{"compound": "Ba4ZrSnTi2O12", "space_group": "No. 25", "method": "GGA-PBEsol", "formation energy referenced to the Amm2 phases of Ba2SnTiO6 and Ba2ZrTiO6 [meV atom⁻¹]": -10.99}